Formula; Case; Functional; Remark; Result
low quartz (SiO2); Pt at an interstitial site, μ_tot(q = +1) = 1 μB, μ_tot(q = 0) = 0 μB; HISS; this method missed its lab check; "(+/0) thermodynamic transition level above the valence band edge 4.59 eV; (+/0) thermodynamic transition level below the conduction band edge 4.38 eV"
amorphous InGaZnO4 (cooled at 270 K/ps); O atom (neighbours Ga at 1.84 Å (which has 4 O), Ga at 1.95 Å (5 O), In at 2.13 Å (5 O)), defect-free, quenched sample 3; LAK ΔSCF on r2SCAN geometries; "not checked against measurements; a learned potential made the glass"; O 1s core-level binding energy shift relative to the O average in the defect-free film 0.29 eV